Simulation summary

Ca2Cu4GaSi3 (space group No. 115), neutral silicon vacancy (4-fold site), 30-atom supercell, referenced to the pure elements by PET-OMAD-S (machine-learned potential) → formation energy 1.71 eV
Fe4Pt5Ni (space group P4/mmm), (101) surface, 10.6 Å film by DFT (PBEsol) → work function 4.79 eV
BaYAgSSe2 (space group No. 63) by DD-r2SCANH → calculated widest gap near the Fermi level 2.671 eV, calculated gap between filled and empty levels 2.671 eV
Cd2Hg8SeS3Te6 (space group No. 6) by DFT (r2SCAN) → formation energy -0.24 eV/atom
(100) CaNiO3 surface (space group No. 140), thickness t = 7.6 Å by PBEsol+DMFT → calculated band gap 0.00 eV
Al2SiSe (space group No. 122) by DFT (r2SCAN) → volume 23.4 Å³/atom
Ga4Al4AsSb7 (space group No. 8), magnesium-on-aluminum substitution (site 4 of 4), sublattice concentration 1/12 by PET-OMat-S (machine-learned potential) → substitution energy 0.08 eV
InGa3TeSe3 (space group No. 8), sheet, number of layers: 1 by HSE06+D3 (remark: doubtful) → electron affinity 3.93 eV
SrAg4 (space group I4/mmm), (100) surface, 6.4 Å film by r2SCAN+SOC (remark: doubtful) → density of states within about 0.2 eV of the Fermi level 0.369 states/eV per atom
In3Ga4AlAs8 (space group No. 8), neutral indium vacancy (site 1 of 3), 32-atom supercell by hybrid DFT (HSE06) → calculated widest gap near the Fermi level 0.692 eV, calculated gap between filled and empty levels 0.000 eV
(10-10) Ag5Se surface (space group No. 189), thickness t = 13.1 Å by rMS-RPBEl (remark: doubtful: it includes the strain energy of another functional's geometry) → surface energy 0.48 J/m2
Hf3TaS4Se4 (space group No. 8), neutral selenium-on-sulfur antisite (site 2 of 4), 24-atom supercell, referenced to the pure elements by r2SCAN+D3(BJ) → formation energy 0.57 eV
(010) KCl2 surface (space group No. 12), thickness t = 10.8 Å by DFT (LDA) → calculated band gap 2.01 eV
(001) TaNb4 surface (space group No. 87), thickness t = 8.2 Å by r2SCAN+D3(BJ)-ATM → density of states within about 0.2 eV of the Fermi level 0.893 states/eV per atom
Ga2Al2BAs5 (space group No. 160) by hybrid DFT (HSE06) → volume 21.1 Å³/atom
Ca2CdBi2 (space group Cmc21) by DFT (r2SCAN) → calculated smallest direct gap 0.429 eV
MoSSe (space group No. 51), neutral sulfur-on-selenium antisite, 24-atom supercell, referenced to the pure elements by PET-MAD-S 1.6+D3(BJ) (machine-learned potential) → formation energy -0.46 eV
Au6InBi5 (space group R32) by DFT (PBEsol) → volume 24.6 Å³/atom
YPdGe2 (space group No. 63) by hybrid DFT (HSE06) → density of states within about 0.2 eV of the Fermi level 0.258 states/eV per atom
FeCoNi3 (space group No. 107) by PET-OMat-S (machine-learned potential) (remark: without LO-TO splitting) → highest zone-center phonon frequency 276 cm-1
(010) La3Co2Ga3 surface (space group No. 12), thickness t = 6.5 Å by hybrid DFT (HSE06) → work function 3.27 eV
VS2N3Cl2 (space group P-1), neutral N vacancy (next to 1 S and 1 V), 32-atom cell by rVV10 → net spin moment of the cell 1 μB, largest spin moment on one atom 0.803 μB
SrMg11Pt (space group No. 12), lanthanum-on-strontium substitution, sublattice concentration 1/4 by MACE-MPA-0 (machine-learned potential) → substitution energy -0.35 eV
Mg14InGa (space group No. 123), aluminum-on-gallium substitution, sublattice concentration 1/4 by BEEF-vdW (remark: doubtful) → density of states within about 0.4 eV of the Fermi level 0.386 states/eV per atom